Calculated properties

Within DFT-HSE06, Si on Zn's site next to a vacancy of Zn in wurtzite ZnO (P63mc) (in its lowest form at each charge) (remark: its two charges lie on unlike sites or axes; not checked against measurements) is found to have a thermodynamic transition level ε(+2/+1) relative to the valence band maximum at a hydrostatic volumetric strain of -1.5% of 0.037 eV, a thermodynamic transition level ε(+2/+1) relative to the valence band maximum at a hydrostatic volumetric strain of +1.5% of 0.135 eV, an ε(+2/+1) − E_VBM at -2% biaxial (001) strain of 0.130 eV, an ε(+2/+1) − E_VBM at +2% biaxial (001) strain of 0.041 eV, an ε(+2/+1) − E_VBM for the lowest-energy orientation under [100] uniaxial stress at -1% strain of 0.058 eV and an ε(+2/+1) − E_VBM for the lowest-energy orientation under [100] uniaxial stress at +1% strain of 0.047 eV.
Within B3LYP-D4/C-PCM, the intermediate in the aqueous cleavage of the Si-B bond of SiH2(OH)-BH3⁻ (a cluster model of boron-doped silicon) by OH⁻ (3 further explicit waters, etchant at 1 mol/L, direct path with no adduct; at this point: with the bond whole) (remark: continuum solvation is poor at so high a charge) is found to have a Si–B distance to the leaving group of 2.454 Å.
Within ωB97M-V//r²SCAN+rVV10, H₂S on unpassivated amorphous HfO₂ (molecularly adsorbed at 0.84 per nm²) (remark: not checked against measurements; one small patch, and a learned potential made the glass; at best metastable, as a reacted form is lower in r2SCAN+rVV10) is found to have an energy of adsorption, negative when adsorption is favorable of -1.03 eV.
Within HSE06-D3(BJ)//r²SCAN+rVV10 with a CCSD(T) cluster correction, the etch step (*O)3Si(OSi(CH3)3) + HCl(g) → (*O)2SiCl(OSi(CH3)3) + *OH (HCl breaking the Si-O back bond) on amorphous SiO₂ bearing 2.1 trimethylsiloxy groups and 2.1 OH groups per nm² (Si site with initial Si-O bond lengths of 1.59, 1.61, 1.65 and 1.65 Å, cleavage of the 1.65 Å bond, 1.45 nm² surface cell) (remark: r2SCAN+rVV10 missed its lab check on barriers; one patch of a glass that a learned potential made; one site of one small amorphous model) is found to have an activation energy from the adsorbed state of 1.82 eV, a transition-state energy minus the sum of the isolated reactant energies of 1.47 eV and an activation energy of the reverse reaction of 2.28 eV.